First-principles data

We ran transition-state theory on ωB97M-V//r²SCAN+rVV10 with a CCSD(T) cluster correction on the etch step (*Ge)2(*SiH)SiF + HF(g) → (*Ge)2SiF2 + *SiH2 (HF breaking the Si-Si dimer bond; Ge in place of two of the site's Si neighbours) on Si(100)-(2×1) passivated with one H per dimer atom (two per dimer) (surface area of 1.18 nm² per cell) (remark: r2SCAN+rVV10 missed its lab check on barriers) and found that its log10 of the gas-surface reaction rate per open site in s⁻¹ at 1 Torr and 25 °C, gas phase as the initial state is -20.2, its log10 of the gas-surface reaction rate per open site in s⁻¹ at 1 Torr and 250 °C, gas phase as the initial state is -10.1, its log10 of the gas-surface reaction rate per open site in s⁻¹ at 1 Torr and 600 °C, gas phase as the initial state is -4.7, its base-10 logarithm of the forward rate constant in s⁻¹ at 25 °C, with the adsorbed state as the initial state is -15.8, its base-10 logarithm of the forward rate constant in s⁻¹ at 250 °C, with the adsorbed state as the initial state is -3.7 and its base-10 logarithm of the forward rate constant in s⁻¹ at 600 °C, with the adsorbed state as the initial state is 2.8.